Calculated properties

Task: estimate the r²SCAN+rVV10 result for manganese at the silver position in BaAgTeF [P4/nmm, No. 129] (1 out of 8).
Answer: substitution energy 0.76 eV

Task: estimate the PET-OMat-S (machine-learned potential) result for In substituting for Sn in Sr2SnI6 [R-3m] (1 in 4) (remark: doubtful: it includes the strain energy of another functional's geometry).
Answer: substitution energy 0.47 eV

Task: estimate the SOGGA result for a neutral Te vacancy in Sb3Te2 [R-3m] (65-atom cell, Te-rich) (remark: doubtful: it includes the strain energy of another functional's geometry).
Answer: formation energy 0.69 eV

Task: estimate the MACE-MPA-0 (machine-learned potential) result for a neutral tungsten antisite on the selenium site (site 5 of 8) in ordered TaW₀.₅Mo₀.₅Se₄ [P1, No. 1] (24-atom cell, μ_i = μ_i(pure element)) (remark: doubtful: it includes the strain energy of another functional's geometry).
Answer: formation energy 4.95 eV

Q: What does r²SCAN+rVV10 give for As₂OS₂ [P1, No. 1]?
A: The volume is 20.6 Å³ per atom.

Q: What does r²SCAN+D3(BJ) give for Fr₂TlAlF₆(110) [Fm3̄m, No. 225] (9.6 Å thick layer)?
A: The surface energy is 0.42 J/m².

Task: estimate the EV93 result for a neutral F interstitial in TiMoS2Se2 [P3m1] (24-atom cell) (remark: doubtful: the cell, or its vacuum, may be too small for this result).
Answer: density of states within about 0.4 eV of the Fermi level 0.216 states/eV per atom

Q: What does rVV10 give for neutral interstitial boron in RuRhAl₁₂ [Amm2, No. 38] (28-atom cell, μ_i = μ_i(pure element)) (remark: doubtful: it includes the strain energy of another functional's geometry)?
A: The formation energy is 1.38 eV.